When Ac2 Rb3 Se6 U1 (No. 12) is calculated with HSE06, the calculated least direct gap is 1.47 eV.

We ran r2SCAN on Cu1 Ni1 V1 Zn1 (No. 99) and found that its absorption of a small sphere in water (400 to 700 nm) is 13 μm²/μm³ and its absorption of a small sphere in water (700 to 1350 nm) is 4.7 μm²/μm³.

We ran r2SCAN+U on B2 Ca1 Fe2 O7 (No. 155) and found that its distance to the next valence band of its spin is 0.00 eV.

When Ti3Ni2Pt (P2/m) is calculated with r2SCAN, the resistivity times mean free path along worst axis is 25.9 ×10⁻¹⁶ Ω m² and the spin polarisation of current is 37 %.

We ran r2SCAN on CeIrPtSi2 (P4/nmm) and found that its nearest neighbours (Pt–Si) is 2.43 Å, its nearest neighbours (Ir–Si) is 2.44 Å and its nearest neighbours (Ce–Pt) is 3.19 Å.

When Ga3 Sm5 (No. 130) is calculated with r2SCAN, the mean interband ε2 from 800 to 2500 nm is 39.

We ran r2SCAN on Pd3 Pt5 (No. 166) and found that its calculated band gap is 0.00 eV.

When Ba7 O2 Sn3 (No. 65) is calculated with r2SCAN, the mean Bader charge (Ba) is 1.20 e, the mean Bader charge (Sn) is -1.82 e and the mean Bader charge (O) is -1.49 e.

We ran r2SCAN on In1 Pd3 Sr2 (No. 166) and found that its colour CIELAB (L*) is 79, its colour CIELAB (a*) is 7, its colour CIELAB (b*) is 6 and its colour CIELAB (C*) is 9.

When N4 Ta1 Y3 (No. 65) is calculated with r2SCAN, the daylight through a 10 nm film is 85 %, the width of hyperbolic range is 0.00 eV and the mean interband ε2 from 800 to 2500 nm is 10.

We ran r2SCAN on Au4 Ga1 Zn2 (No. 63) and found that its permittivity at 633 nm (ε1) is -21 and its permittivity at 633 nm (ε2) is 21.

We ran r2SCAN on Au6 Zn5 Zr1 (No. 65) and found that its permittivity at 633 nm (ε1) is -11 and its permittivity at 633 nm (ε2) is 24.